Relaxed structures from a DFT study of CH3CH(CH3)OH adsorbed on Mo(110) precovered with 2.7 CH2CHCH2 per nm²

They can include metastable forms and reference structures, such as a clean host or a free molecule. Learned potentials proposed many of the starting structures, and made any amorphous part.

A slab (C12H23Mo64O), relaxed in rev-vdW-DF2 with the first 32 atoms held:
100
Lattice="10.9074 0 0 -3.6358 10.2836 0 0 0 25" pbc="T T F"
Mo 0 0 6
Mo 2.727 0 6
Mo 5.454 0 6
Mo 8.181 0 6
Mo -0.909 2.571 6
Mo 1.818 2.571 6
Mo 4.545 2.571 6
Mo 7.272 2.571 6
Mo -1.818 5.142 6
Mo 0.909 5.142 6
Mo 3.636 5.142 6
Mo 6.363 5.142 6
Mo -2.727 7.713 6
Mo 0 7.713 6
Mo 2.727 7.713 6
Mo 5.454 7.713 6
Mo 0.909 1.285 8.226
Mo 3.636 1.285 8.226
Mo 6.363 1.285 8.226
Mo 9.089 1.285 8.226
Mo 0 3.856 8.226
Mo 2.727 3.856 8.226
Mo 5.454 3.856 8.226
Mo 8.181 3.856 8.226
Mo -0.909 6.427 8.226
Mo 1.818 6.427 8.226
Mo 4.545 6.427 8.226
Mo 7.272 6.427 8.226
Mo -1.818 8.998 8.226
Mo 0.909 8.998 8.226
Mo 3.636 8.998 8.226
Mo 6.363 8.998 8.226
Mo -0.913 2.583 10.447
Mo 4.548 2.562 10.44
Mo 3.642 5.127 10.448
Mo -2.714 7.698 10.448
Mo 2.737 0.007 10.468
Mo 5.453 0.003 10.476
Mo 1.808 2.565 10.471
Mo 7.277 2.562 10.466
Mo -1.803 5.138 10.48
Mo 0.912 5.13 10.473
Mo 6.364 5.154 10.464
Mo -0.012 7.724 10.468
Mo 2.724 7.702 10.454
Mo 5.467 7.723 10.458
Mo -3.634 10.28 10.484
Mo 4.529 10.275 10.466
Mo 0.89 1.321 12.579
Mo 6.313 1.378 12.644
Mo 8.219 3.81 12.6
Mo 2.767 3.895 12.625
Mo 5.507 3.86 12.612
Mo -0.899 6.432 12.611
Mo 1.815 6.449 12.585
Mo 7.267 6.4 12.627
Mo 0.957 8.93 12.64
Mo 6.391 8.938 12.596
Mo 3.64 9.027 12.645
Mo 9.096 1.232 12.713
Mo 3.638 1.288 12.656
Mo -0.015 3.866 12.7
Mo 4.534 6.423 12.693
Mo -1.823 9.03 12.735
C 2.144 0.434 14.393
C 3.107 5.582 14.355
C 5.113 9.841 14.384
C 7.822 1.86 14.519
C 5.586 5.433 14.479
C -0.532 8.427 14.536
H 3.008 4.451 14.61
H 4.089 9.381 14.649
H 3.155 0.921 14.662
H 6.777 1.449 14.716
H 5.525 4.311 14.683
H 0.513 8.845 14.718
H 1.334 1.081 14.813
H 2.222 6.123 14.783
C 4.368 6.16 14.833
H 5.904 9.162 14.801
C 8.898 0.938 14.856
H 6.517 5.824 14.939
C -1.614 9.338 14.874
H 7.893 2.863 14.978
H 1.128 3.377 14.965
H -0.595 7.426 14.996
O 0.177 3.614 15.077
H 9.691 1.216 15.555
H 8.914 4.983 15.6
H 4.371 6.975 15.562
H -2.393 9.063 15.589
H 0.402 5.594 15.676
C 0.069 4.637 16.119
C -1.394 4.739 16.493
H 9.153 3.79 16.92
H 2.022 4.185 16.967
H -1.537 5.538 17.236
C 0.969 4.258 17.283
H 0.66 3.292 17.71
H 0.909 5.023 18.072

A slab (C12H23Mo64O), relaxed in rev-vdW-DF2 with the first 32 atoms held:
100
Lattice="10.9074 0 0 -3.6358 10.2836 0 0 0 25" pbc="T T F"
Mo 0 0 6
Mo 2.727 0 6
Mo 5.454 0 6
Mo 8.181 0 6
Mo -0.909 2.571 6
Mo 1.818 2.571 6
Mo 4.545 2.571 6
Mo 7.272 2.571 6
Mo -1.818 5.142 6
Mo 0.909 5.142 6
Mo 3.636 5.142 6
Mo 6.363 5.142 6
Mo -2.727 7.713 6
Mo 0 7.713 6
Mo 2.727 7.713 6
Mo 5.454 7.713 6
Mo 0.909 1.285 8.226
Mo 3.636 1.285 8.226
Mo 6.363 1.285 8.226
Mo 9.089 1.285 8.226
Mo 0 3.856 8.226
Mo 2.727 3.856 8.226
Mo 5.454 3.856 8.226
Mo 8.181 3.856 8.226
Mo -0.909 6.427 8.226
Mo 1.818 6.427 8.226
Mo 4.545 6.427 8.226
Mo 7.272 6.427 8.226
Mo -1.818 8.998 8.226
Mo 0.909 8.998 8.226
Mo 3.636 8.998 8.226
Mo 6.363 8.998 8.226
Mo -0.908 2.588 10.45
Mo 5.458 7.724 10.447
Mo 8.184 7.692 10.446
Mo 2.735 0.023 10.46
Mo 5.446 0.003 10.471
Mo 1.801 2.571 10.476
Mo 4.532 2.569 10.456
Mo 7.272 2.565 10.467
Mo -1.801 5.137 10.476
Mo 0.909 5.14 10.479
Mo 3.636 5.136 10.453
Mo 6.359 5.159 10.473
Mo -0.023 7.726 10.484
Mo 2.73 7.695 10.45
Mo -3.628 10.278 10.485
Mo 4.524 10.278 10.453
Mo 0.885 1.301 12.589
Mo 6.318 1.398 12.633
Mo 8.215 3.818 12.605
Mo 2.754 3.889 12.626
Mo 5.503 3.862 12.619
Mo 7.252 6.402 12.603
Mo 1.777 6.487 12.601
Mo 0.972 9.009 12.601
Mo 3.652 9.043 12.635
Mo 6.384 8.961 12.584
Mo 9.094 1.24 12.697
Mo 3.591 1.292 12.663
Mo -0.047 3.869 12.703
Mo -0.865 6.447 12.66
Mo 4.516 6.427 12.705
Mo -1.865 9.007 12.743
C 3.077 5.597 14.359
C -0.256 9.75 14.392
C 5.121 9.861 14.373
C 7.828 1.874 14.505
C 5.548 5.428 14.506
H 2.975 4.471 14.608
C -1.596 7.639 14.616
H 4.099 9.398 14.64
H 6.785 1.457 14.703
H 5.472 4.307 14.7
H -0.629 7.054 14.738
H 0.703 9.161 14.654
H 3.488 0.495 14.825
C 8.908 0.957 14.844
H 2.19 6.142 14.778
C 4.337 6.166 14.846
H 5.919 9.184 14.785
H 1.174 3.111 14.903
C -1.462 9.066 14.887
H 7.891 2.877 14.963
O 0.252 3.454 15.017
H 6.477 5.803 14.974
H -2.427 7.161 15.148
H 9.704 1.237 15.538
H 4.342 6.992 15.563
H -2.114 9.559 15.613
H 9.033 4.782 15.694
H 0.541 5.371 15.777
C 0.196 4.387 16.143
C -1.257 4.492 16.559
H 2.153 3.824 16.907
H 9.286 3.529 16.95
C 1.109 3.89 17.251
H -1.371 5.258 17.34
H 0.787 2.896 17.598
H 1.079 4.583 18.104

A slab (C12H23Mo64O), relaxed in rev-vdW-DF2 with the first 32 atoms held:
100
Lattice="10.9074 0 0 -3.6358 10.2836 0 0 0 25" pbc="T T F"
Mo 0 0 6
Mo 2.727 0 6
Mo 5.454 0 6
Mo 8.181 0 6
Mo -0.909 2.571 6
Mo 1.818 2.571 6
Mo 4.545 2.571 6
Mo 7.272 2.571 6
Mo -1.818 5.142 6
Mo 0.909 5.142 6
Mo 3.636 5.142 6
Mo 6.363 5.142 6
Mo -2.727 7.713 6
Mo 0 7.713 6
Mo 2.727 7.713 6
Mo 5.454 7.713 6
Mo 0.909 1.285 8.226
Mo 3.636 1.285 8.226
Mo 6.363 1.285 8.226
Mo 9.089 1.285 8.226
Mo 0 3.856 8.226
Mo 2.727 3.856 8.226
Mo 5.454 3.856 8.226
Mo 8.181 3.856 8.226
Mo -0.909 6.427 8.226
Mo 1.818 6.427 8.226
Mo 4.545 6.427 8.226
Mo 7.272 6.427 8.226
Mo -1.818 8.998 8.226
Mo 0.909 8.998 8.226
Mo 3.636 8.998 8.226
Mo 6.363 8.998 8.226
Mo 2.736 0.015 10.445
Mo 8.188 0.014 10.433
Mo 0.921 5.13 10.448
Mo 2.727 7.692 10.447
Mo -0.903 2.571 10.479
Mo 1.814 2.575 10.475
Mo 4.546 2.564 10.475
Mo 7.247 2.585 10.483
Mo -1.807 5.127 10.474
Mo 3.663 5.126 10.495
Mo 6.387 5.147 10.453
Mo -0.007 7.724 10.474
Mo 5.438 7.72 10.479
Mo 8.174 7.697 10.457
Mo -3.601 10.275 10.473
Mo 1.84 10.272 10.476
Mo -0.832 6.432 12.543
Mo 6.38 1.229 12.634
Mo 9.1 1.222 12.562
Mo 3.709 1.289 12.609
Mo 2.647 3.878 12.615
Mo 1.86 6.442 12.638
Mo 4.572 6.356 12.624
Mo 7.376 6.439 12.633
Mo 0.887 9.021 12.601
Mo 6.347 8.972 12.582
Mo 0.854 1.25 12.654
Mo 0.032 3.808 12.667
Mo 8.206 3.871 12.654
Mo 5.535 3.842 12.777
Mo 3.676 8.948 12.751
Mo -1.758 9.021 12.758
C 3.888 3.145 14.397
C 2.112 8.318 14.43
C 7.539 8.261 14.398
C 1.562 0.115 14.626
C 7.15 0.117 14.593
H 2.914 3.726 14.634
O -1.312 3.974 14.604
C 5.207 5.27 14.636
H 6.558 8.822 14.64
H 0.58 0.684 14.726
H 4.237 5.852 14.737
H 1.173 8.939 14.667
H 6.211 0.736 14.757
H 3.792 2.129 14.842
H -1.454 4.943 14.786
H 7.473 7.231 14.826
C 5.071 3.845 14.912
H 1.969 7.301 14.869
C -2.188 8.974 14.904
C 3.343 8.978 14.896
H 8.016 0.569 15.098
H 2.372 0.605 15.177
H 6.022 5.744 15.195
H 9.921 2.175 15.473
H -1.527 8.495 15.63
H 3.993 8.482 15.621
H 5.691 3.367 15.671
C 9.747 3.195 15.857
H 7.622 2.896 16.014
H 0.948 3.648 15.954
C 8.451 3.259 16.636
C 0.061 3.692 16.602
H -0.077 4.732 16.939
H 8.23 4.289 16.959
H 8.522 2.627 17.535
H 0.238 3.065 17.489

A slab (C12H23Mo64O), relaxed in rev-vdW-DF2 with the first 32 atoms held:
100
Lattice="10.9074 0 0 -3.6358 10.2836 0 0 0 25" pbc="T T F"
Mo 0 0 6
Mo 2.727 0 6
Mo 5.454 0 6
Mo 8.181 0 6
Mo -0.909 2.571 6
Mo 1.818 2.571 6
Mo 4.545 2.571 6
Mo 7.272 2.571 6
Mo -1.818 5.142 6
Mo 0.909 5.142 6
Mo 3.636 5.142 6
Mo 6.363 5.142 6
Mo -2.727 7.713 6
Mo 0 7.713 6
Mo 2.727 7.713 6
Mo 5.454 7.713 6
Mo 0.909 1.285 8.226
Mo 3.636 1.285 8.226
Mo 6.363 1.285 8.226
Mo 9.089 1.285 8.226
Mo 0 3.856 8.226
Mo 2.727 3.856 8.226
Mo 5.454 3.856 8.226
Mo 8.181 3.856 8.226
Mo -0.909 6.427 8.226
Mo 1.818 6.427 8.226
Mo 4.545 6.427 8.226
Mo 7.272 6.427 8.226
Mo -1.818 8.998 8.226
Mo 0.909 8.998 8.226
Mo 3.636 8.998 8.226
Mo 6.363 8.998 8.226
Mo 0.009 7.723 10.439
Mo 5.45 7.727 10.447
Mo 2.716 0.005 10.456
Mo 5.441 0.011 10.469
Mo 10.893 0.01 10.492
Mo 7.296 2.546 10.466
Mo -0.891 2.586 10.459
Mo 1.817 2.559 10.46
Mo 4.536 2.579 10.466
Mo 3.623 5.145 10.461
Mo 9.081 5.13 10.462
Mo 0.884 5.15 10.485
Mo 6.353 5.155 10.472
Mo -2.714 7.707 10.485
Mo 2.742 7.708 10.473
Mo 4.53 10.265 10.456
Mo 0.965 1.236 12.617
Mo 6.344 1.33 12.599
Mo 0.038 3.808 12.628
Mo 5.503 3.823 12.582
Mo 2.736 3.884 12.62
Mo 8.175 3.921 12.628
Mo 1.801 6.484 12.629
Mo 7.215 6.461 12.607
Mo 0.891 9.019 12.563
Mo 3.607 9.029 12.598
Mo 6.392 8.994 12.64
Mo 3.655 1.287 12.685
Mo 9.062 1.322 12.716
Mo -0.867 6.426 12.743
Mo 4.531 6.398 12.745
Mo -1.857 8.974 12.666
C -0.341 1.911 14.418
C 4.204 4.67 14.359
C 8.455 5.699 14.4
C 5.513 10.113 14.539
H 0.602 1.267 14.627
H 3.194 4.165 14.615
C 3.206 6.928 14.579
C -1.085 7.795 14.611
H 7.513 6.312 14.656
H 2.176 6.466 14.728
H 6.431 9.457 14.722
H 5.01 4.002 14.764
H 8.323 4.675 14.832
H -2.028 8.403 14.787
C 9.347 1.239 14.879
H -0.189 2.911 14.885
C 4.306 6.034 14.887
C -1.23 6.364 14.886
H 2.711 0.821 14.979
O 3.576 1.297 15.043
H 4.634 9.675 15.037
H 3.224 7.911 15.073
H -0.218 8.244 15.112
H 6.148 1.759 15.341
H 1.184 9.949 15.405
H 8.687 1.73 15.597
H -0.583 5.867 15.611
H 5.08 6.297 15.612
C 4.452 0.558 15.953
C 5.63 1.454 16.27
H 5.299 2.363 16.796
H 6.351 0.916 16.905
H -0.838 9.799 16.902
C 3.658 0.145 17.179
H 3.286 1.032 17.715
H 0.657 9.847 17.864

A slab (C12H23Mo64O), relaxed in rev-vdW-DF2 with the first 32 atoms held:
100
Lattice="10.9074 0 0 -3.6358 10.2836 0 0 0 25" pbc="T T F"
Mo 0 0 6
Mo 2.727 0 6
Mo 5.454 0 6
Mo 8.181 0 6
Mo -0.909 2.571 6
Mo 1.818 2.571 6
Mo 4.545 2.571 6
Mo 7.272 2.571 6
Mo -1.818 5.142 6
Mo 0.909 5.142 6
Mo 3.636 5.142 6
Mo 6.363 5.142 6
Mo -2.727 7.713 6
Mo 0 7.713 6
Mo 2.727 7.713 6
Mo 5.454 7.713 6
Mo 0.909 1.285 8.226
Mo 3.636 1.285 8.226
Mo 6.363 1.285 8.226
Mo 9.089 1.285 8.226
Mo 0 3.856 8.226
Mo 2.727 3.856 8.226
Mo 5.454 3.856 8.226
Mo 8.181 3.856 8.226
Mo -0.909 6.427 8.226
Mo 1.818 6.427 8.226
Mo 4.545 6.427 8.226
Mo 7.272 6.427 8.226
Mo -1.818 8.998 8.226
Mo 0.909 8.998 8.226
Mo 3.636 8.998 8.226
Mo 6.363 8.998 8.226
Mo 1.82 2.555 10.443
Mo 4.553 2.572 10.437
Mo 9.991 2.579 10.43
Mo 2.738 0.006 10.471
Mo 5.463 0.003 10.476
Mo 7.274 2.563 10.463
Mo 0.905 5.139 10.453
Mo 3.638 5.13 10.454
Mo -1.82 5.154 10.482
Mo 6.356 5.154 10.469
Mo -2.713 7.701 10.494
Mo -0.018 7.74 10.475
Mo 2.729 7.701 10.45
Mo 5.468 7.712 10.473
Mo -3.626 10.272 10.496
Mo 4.537 10.273 10.471
Mo 3.652 1.326 12.625
Mo 0.867 1.363 12.587
Mo 6.316 1.369 12.639
Mo -0.008 3.824 12.591
Mo 8.202 3.779 12.563
Mo 2.72 3.89 12.613
Mo 5.492 3.856 12.623
Mo -0.901 6.345 12.645
Mo 1.759 6.446 12.577
Mo 6.409 8.939 12.62
Mo 3.645 9.01 12.643
Mo 4.532 6.395 12.717
Mo 7.265 6.447 12.669
Mo 0.977 8.952 12.653
Mo 9.098 1.22 12.752
Mo -1.735 9.103 12.789
C 2.979 5.547 14.349
C 2.154 0.611 14.357
C 5.092 9.806 14.387
H 3.136 1.183 14.601
C 7.781 1.809 14.554
H 2.831 4.431 14.617
C 5.435 5.312 14.554
H 4.072 9.324 14.64
H 6.735 1.39 14.727
H 5.309 4.189 14.713
O -2.184 6.461 14.663
C -0.259 8.802 14.655
H 1.32 1.253 14.755
H 2.094 6.104 14.76
H -2.347 7.431 14.808
H 5.893 9.127 14.794
H 0.685 9.425 14.756
C 8.858 0.891 14.889
C 4.243 6.089 14.854
C -1.47 9.547 14.937
H 7.84 2.807 15.02
H 6.346 5.649 15.056
H -0.135 7.843 15.164
H -0.252 4.804 15.415
H 9.638 1.154 15.608
H 4.252 6.904 15.583
H 8.172 4.786 15.704
H -2.135 9.311 15.776
C 8.756 5.692 15.936
C -0.73 5.298 16.278
H -0.125 6.172 16.566
H 7.062 6.813 16.729
C 8.078 6.509 17.021
H -0.741 4.591 17.123
H -2.24 7.41 17.253
H 8.004 5.912 17.942
